Computed values

Within Meep, on r2SCAN, NaFe2Si2 (No. 139) is found to have a wire-grid extinction ratio at 193 nm of 15.4 dB and a wire-grid transmittance at 193 nm of 26 %.
Within r²SCAN, antiperovskite Y3TlC (No. 221) is found to have a shear modulus of 71 GPa and a Young's modulus of 165 GPa.
Tb2Ni3B6 (No. 65) was studied in r²SCAN, where its volume equals 10.5 Å³ per atom.
chalcopyrite MgSnP2 (bands: hse06, direction: fastest, kelvin: 300, field: 100, length: 50, height: 0.02) was studied in ensemble Monte Carlo (on r2SCAN's valleys corrected by HSE06, with an input set by hand) (remark: with an input chosen by hand), where its maximum drift velocity of electrons equals 0.61 10⁷ cm/s, its field at which electrons reach 90% of their maximum velocity equals 91 kV/cm, its fall of the electrons' velocity between the field of its maximum and twice that field equals 4 %, its drift velocity of electrons at 100 kV/cm equals 0.57 10⁷ cm/s, its mean energy of electrons at 100 kV/cm equals 0.094 eV and its mean velocity of electrons over their first 50 nm at 100 kV/cm equals 0.57 10⁷ cm/s.
Within r2SCAN+U, quasi-harmonic to first order, wolframite-type MnMoO4 (P2/c) is found to have a mean linear thermal expansion at 300 K by r2SCAN+U of 9.1 10⁻⁶/K, a mean linear thermal expansion from 300 to 1000 K by r2SCAN+U of 10.2 10⁻⁶/K, a mean Grüneisen parameter at 300 K by r2SCAN+U of 1.25 and a thermal pressure coefficient at 300 K by r2SCAN+U of 3.38 MPa/K.
Within r²SCAN, ZrNb2C2 (No. 166) is found to have a spin polarisation of the current, negative for the minority spin of 0.00 %, a lowest plasma frequency of any direction of 3.40 eV, a highest plasma frequency of any direction of 3.79 eV, a resistivity times mean free path of 21.6 10⁻¹⁶ Ω m², a resistivity times mean free path, along the best axis of 20.5 10⁻¹⁶ Ω m² and a resistivity times mean free path, along the worst axis of 24.3 10⁻¹⁶ Ω m².
Within r²SCAN, ZrCuSiAs-type LaZnAsO(101) (No. 129) is found to have a surface energy of 0.85 J/m².
Within HSE, ZnGa3ON3 (No. 1) is found to have a calculated band gap of 2.61 eV.
dicesium mercury tetrabromide (No. 14) was studied in HSE, where its calculated band gap equals 3.74 eV.
Within r²SCAN, FeAl3Si2 (No. 108) is found to have a volume of 14.3 Å³ per atom.
Within r2SCAN+U, CaLa2Cu2O6 (No. 139) is found to have a shear modulus of 74 GPa and a Young's modulus of 189 GPa.
Within isotropic Eliashberg theory in r2SCAN, rocksalt hafnium(IV) carbide (No. 225) is found to have a superconducting temperature by isotropic Eliashberg theory of 0.0 K.